Calculated properties

compound  symmetry  system  method  result
rhombohedral Fe2Co2Al7  R-3m, no. 166  u: 5.6, double counting: fixed, bands: pbesol, kelvin: 600  PBEsol+DMFT at 600 K with U = 5.6 eV and a fixed double counting  magnetic ions' share of the states at the poorer edge of the gap by DMFT, taken as 0 if there is no gap or a wide band sets it 0.00 %
cubic SrMn7O12  -  -  PBEsol+DMFT at 600 K  magnetic ions' share of the states at the poorer edge of the gap by DMFT, taken as 0 if there is no gap or a wide band sets it 0.00 %; mean lasting moment of the Mn atoms by DMFT 3.76 μB
orthorhombic Ti7Sn3H2  Cmmm, no. 65  double counting: fixed, bands: r2scan, kelvin: 600  r2SCAN+DMFT at 600 K with a fixed double counting  magnetic ions' share of the states at the poorer edge of the gap by DMFT, taken as 0 if there is no gap or a wide band sets it 0.00 %
orthorhombic HfCoSi  Pnma, no. 62  -  r2SCAN+DMFT at 600 K with a fixed double counting  magnetic ions' share of the states at the poorer edge of the gap by DMFT, taken as 0 if there is no gap or a wide band sets it 0.00 %